According to r2SCAN+U, Mn2VO5 (space group No. 15) has a maximum altermagnetic spin splitting of 0.27 eV, a mean altermagnetic band splitting of 0.081 eV and an energy of the lowest non-altermagnetic order relative to the lowest altermagnetic order of 3.4 meV per magnetic atom. At the DFT-r2SCAN level, α-AgF2 (space group Pbca) shows a maximum altermagnetic spin splitting of 0.17 eV, a mean altermagnetic band splitting of 0.032 eV and an energy of the lowest non-altermagnetic order relative to the lowest altermagnetic order of 0.9 meV per magnetic atom. According to r2SCAN+U, Ba2Co2O5 (space group Pnma) has a maximum altermagnetic spin splitting of 0.08 eV, a mean altermagnetic band splitting of 0.013 eV and an energy of the lowest non-altermagnetic order relative to the lowest altermagnetic order of 112.2 meV per magnetic atom. According to r2SCAN+U, Mn4VO10 (space group No. 136) has a maximum altermagnetic spin splitting of 0.54 eV, a mean altermagnetic band splitting of 0.082 eV and an energy of the lowest non-altermagnetic order relative to the lowest altermagnetic order of 5.1 meV per magnetic atom. At the r2SCAN+U level, Cr3W2O10 (space group No. 102) shows a maximum altermagnetic spin splitting of 0.34 eV, a mean altermagnetic band splitting of 0.071 eV and an energy of the lowest non-altermagnetic order relative to the lowest altermagnetic order of 4.3 meV per magnetic atom. According to DFT-r2SCAN, Ba4Mn2TiSbO11 (space group No. 109) has a maximum altermagnetic spin splitting of 0.68 eV, a mean altermagnetic band splitting of 0.263 eV and an energy of the lowest non-altermagnetic order relative to the lowest altermagnetic order of 5.9 meV per magnetic atom. At the r2SCAN+U level, Co2O(PO4) (space group No. 91) shows a maximum altermagnetic spin splitting of 0.34 eV, a mean altermagnetic band splitting of 0.075 eV and an energy of the lowest non-altermagnetic order relative to the lowest altermagnetic order of 80.8 meV per magnetic atom. At the r2SCAN+U level, V3Tc2O10 (space group No. 136) shows a maximum altermagnetic spin splitting of 0.38 eV, a mean altermagnetic band splitting of 0.069 eV and an energy of the lowest non-altermagnetic order relative to the lowest altermagnetic order of 4.5 meV per magnetic atom. At the r2SCAN+U level, NaCuVF7 (space group C2/c) shows a maximum altermagnetic spin splitting of 0.32 eV, a mean altermagnetic band splitting of 0.061 eV and an energy of the lowest non-altermagnetic order relative to the lowest altermagnetic order of 0.2 meV per magnetic atom. According to r2SCAN+U, Mn2FeF6 (space group No. 136) has a maximum altermagnetic spin splitting of 0.26 eV, a mean altermagnetic band splitting of 0.056 eV and an energy of the lowest non-altermagnetic order relative to the lowest altermagnetic order of 6.3 meV per magnetic atom. At the r2SCAN+U level, DyCrO3 (space group R3c) shows a maximum altermagnetic spin splitting of 0.14 eV and an energy of the lowest non-altermagnetic order relative to the lowest altermagnetic order of 9.0 meV per magnetic atom. At the DFT-r2SCAN level, HoCu2O4 (space group No. 15) shows a maximum altermagnetic spin splitting of 0.15 eV, a mean altermagnetic band splitting of 0.038 eV and an energy of the lowest non-altermagnetic order relative to the lowest altermagnetic order of 2.2 meV per magnetic atom. At the DFT-r2SCAN level, ScCrS3 (space group No. 182) shows a maximum altermagnetic spin splitting of 0.22 eV, a mean altermagnetic band splitting of 0.041 eV and an energy of the lowest non-altermagnetic order relative to the lowest altermagnetic order of 1.2 meV per magnetic atom. At the DFT-r2SCAN level, CaCuP4O12 (space group No. 15) shows a maximum altermagnetic spin splitting of 0.04 eV, a mean altermagnetic band splitting of 0.010 eV and an energy of the lowest non-altermagnetic order relative to the lowest altermagnetic order of 0.0 meV per magnetic atom. According to r2SCAN+U, CuO (space group No. 55) has a maximum altermagnetic spin splitting of 0.15 eV, a mean altermagnetic band splitting of 0.025 eV and an energy of the lowest non-altermagnetic order relative to the lowest altermagnetic order of 6.7 meV per magnetic atom. At the DFT-r2SCAN level, SrCaFeNbO6 (space group No. 15) shows a maximum altermagnetic spin splitting of 0.50 eV, a mean altermagnetic band splitting of 0.106 eV and an energy of the lowest non-altermagnetic order relative to the lowest altermagnetic order of 20.8 meV per magnetic atom. At the r2SCAN+U level, Li2Ni2(SO4)3 (space group No. 15) shows a maximum altermagnetic spin splitting of 0.13 eV, a mean altermagnetic band splitting of 0.016 eV and an energy of the lowest non-altermagnetic order relative to the lowest altermagnetic order of 0.1 meV per magnetic atom. At the r2SCAN+U level, ZnCoO2 (space group No. 33) shows a maximum altermagnetic spin splitting of 0.04 eV, a mean altermagnetic band splitting of 0.008 eV and an energy of the lowest non-altermagnetic order relative to the lowest altermagnetic order of 2.5 meV per magnetic atom. At the r2SCAN+U level, BiCoO3 (space group No. 9) shows a maximum altermagnetic spin splitting of 0.38 eV, a mean altermagnetic band splitting of 0.081 eV and an energy of the lowest non-altermagnetic order relative to the lowest altermagnetic order of 57.3 meV per magnetic atom. According to r2SCAN+U, CrSbO3 (space group Pnma) has a maximum altermagnetic spin splitting of 0.22 eV, a mean altermagnetic band splitting of 0.045 eV and an energy of the lowest non-altermagnetic order relative to the lowest altermagnetic order of 0.7 meV per magnetic atom. At the DFT-r2SCAN level, MgMn2Se3 (space group No. 193) shows a maximum altermagnetic spin splitting of 1.04 eV, a mean altermagnetic band splitting of 0.165 eV and an energy of the lowest non-altermagnetic order relative to the lowest altermagnetic order of 10.3 meV per magnetic atom. At the r2SCAN+U+rVV10 level, MoBr3 (space group P63/mcm) shows a maximum altermagnetic spin splitting of 0.13 eV and an energy of the lowest non-altermagnetic order relative to the lowest altermagnetic order of 0.5 meV per magnetic atom. According to r2SCAN+U, Mn2SiO4 (space group No. 122) has a maximum altermagnetic spin splitting of 0.29 eV, a mean altermagnetic band splitting of 0.026 eV and an energy of the lowest non-altermagnetic order relative to the lowest altermagnetic order of 10.0 meV per magnetic atom. According to DFT-r2SCAN, BiFeO4 (space group No. 109) has a maximum altermagnetic spin splitting of 0.80 eV, a mean altermagnetic band splitting of 0.161 eV and an energy of the lowest non-altermagnetic order relative to the lowest altermagnetic order of 26.6 meV per magnetic atom. At the r2SCAN+U level, Fe2O(PO4) (space group C2/c) shows a maximum altermagnetic spin splitting of 0.55 eV, a mean altermagnetic band splitting of 0.194 eV and an energy of the lowest non-altermagnetic order relative to the lowest altermagnetic order of 27.6 meV per magnetic atom. At the DFT-r2SCAN level, perovskite NaNiF3 shows a maximum altermagnetic spin splitting of 0.05 eV, a mean altermagnetic band splitting of 0.004 eV and an energy of the lowest non-altermagnetic order relative to the lowest altermagnetic order of 9.7 meV per magnetic atom. According to r2SCAN+U, ZnFeVO5 (space group No. 15) has a maximum altermagnetic spin splitting of 0.23 eV, a mean altermagnetic band splitting of 0.063 eV and an energy of the lowest non-altermagnetic order relative to the lowest altermagnetic order of 1.7 meV per magnetic atom. At the r2SCAN+U level, FeO (space group No. 131) shows a maximum altermagnetic spin splitting of 1.97 eV, a mean altermagnetic band splitting of 0.614 eV and an energy of the lowest non-altermagnetic order relative to the lowest altermagnetic order of 3.3 meV per magnetic atom. At the r2SCAN+U level, Mg4Ni2SiO8 (space group No. 139) shows a maximum altermagnetic spin splitting of 0.63 eV, a mean altermagnetic band splitting of 0.081 eV and an energy of the lowest non-altermagnetic order relative to the lowest altermagnetic order of 26.3 meV per magnetic atom. According to DFT-r2SCAN, NaRuO3 (space group No. 74) has a maximum altermagnetic spin splitting of 0.28 eV, a mean altermagnetic band splitting of 0.049 eV and an energy of the lowest non-altermagnetic order relative to the lowest altermagnetic order of 21.9 meV per magnetic atom. At the DFT-r2SCAN level, SrNdCrRuO6 (space group No. 4) shows a maximum altermagnetic spin splitting of 0.13 eV, a mean altermagnetic band splitting of 0.021 eV and an energy of the lowest non-altermagnetic order relative to the lowest altermagnetic order of 5.8 meV per magnetic atom. At the r2SCAN+U level, Mo2O5 (space group No. 15) shows a maximum altermagnetic spin splitting of 0.87 eV, a mean altermagnetic band splitting of 0.275 eV and an energy of the lowest non-altermagnetic order relative to the lowest altermagnetic order of 2.0 meV per magnetic atom.